Computed values

Crystal  Space group  Case  Method  Result
Mg2 N2 Ni1  C2/m  +3% biaxial strain in the (001) plane  r2SCAN+rVV10  density of states within about 0.2 eV of the Fermi level 0.131 states/eV per atom; energy relative to the unstrained cell 16.29 meV/atom; mean in-plane stress, positive in tension 7.035 GPa
Ga4 Mg1  I4/m  -  r2SCAN+D4  density of states within about 0.2 eV of the Fermi level 0.395 states/eV per atom
Ga2 La1 Pd2 Y1  P-3m1  on the lattice of LaScPd2Ga2  vdW-DF2  density of states within about 0.2 eV of the Fermi level 0.750 states/eV per atom
LaCo2B2  I4/mmm  -2% biaxial strain in the (001) plane  GGA-PBEsol  density of states within about 0.2 eV of the Fermi level 0.461 states/eV per atom; Drude plasma energy (mean over directions) 4.001 eV; Drude plasma energy (in the basal plane) 3.690 eV; Drude plasma energy (along c) 4.559 eV; resistivity times mean free path, ρλ (mean over directions) 12.99 10⁻¹⁶ Ω m²; resistivity times mean free path, ρλ (in the basal plane) 14.91 10⁻¹⁶ Ω m²